Simulation summary

Within DFT-HSE06, the (1 0 0) facet of gamma-triphosphorus pentanitride (t_film = 5.2 Å) is found to have a calculated smallest valence-to-conduction band gap at the same k-point of 2.351 eV. Al2CS (R3m) was studied in DFT-r2SCAN, where its effective mass of electrons equals 0.33 m_e.